Calculated properties

## non-crystalline In–Ga–Zn oxide with [In]:[Ga]:[Zn] = 3:2:1, Ga atom (bonded to 5 O at 1.87 to 2.11 Å), pristine, quenched model 7
DFT-r2SCAN results
remark: such values missed their lab check; a learned potential made the glass
quadrupole coupling C_Q of ⁷¹Ga: -10.7 MHz
field-gradient asymmetry η: 0.77

## wurtzite GaN [P63mc], Mg on Ga's site next to Zn on Ga's site, net spin 2 μB at charge 0 and 1 μB at charge -1
DFT-r2SCAN results
remark: depends on the cell's size; such barriers missed their lab check, and real ones can be far lower
classical capture barrier from the configuration-coordinate curves (hole capture at charge -1): 0.00 eV
Marcus capture barrier (hole capture at charge -1): 0.00 eV

## Ni3Sn4 [C2/m], monocrystalline with (010) top facet, current flow along [001], zero surface specularity
r2SCAN + a Boltzmann size-effect model results
remark: not checked against measurements; its bulk resistivity comes from a calculation that missed its lab check
thin-film resistivity at 295 K (5 nm thick): 24.4 μΩ cm
thin-film resistivity at 295 K (10 nm thick): 19.9 μΩ cm
thin-film resistivity at 295 K (20 nm thick): 17.2 μΩ cm

## AbbA BccB stacking configuration of a parallel GaS bilayer, out-of-plane pressure of 8 GPa, stacking labeled bottom to top, anions in uppercase
DFT (LDA) results
remark: not checked against measurements
interlayer spacing between the facing atomic planes: 2.435 Å
electrostatic potential step (vacuum above minus below): -60.9 mV
interlayer shear mode of rigid layers: 39.1 cm-1
interlayer breathing mode of rigid layers: 68.5 cm-1
mean electrostatic potential at the upper layer's atoms minus the lower's: -61.0 mV